Simulation summary

We ran r2SCAN-D4//ωB97X-D3(BJ) on Nb(CH3O)5 + SiH4 → Nb(CH3O)4(SiH3) + CH3OH (silylation, gas phase) (remark: not checked against measurements) and found that its H(products) − H(reactants) at 298 K is 121.1 kJ/mol.
When vanadium substituting for Hf in monoclinic hafnium oxide (P21/c) (net spin 0 μB at charge +1 and 1 μB at charge 0) is calculated with HSE06 (remark: such energies were too low in their lab check), the vertical photoluminescence energy for electron capture at charge +1 is 2.91 eV and the vertical optical ionization energy, electron to the conduction band, initial charge state 0 is 5.12 eV.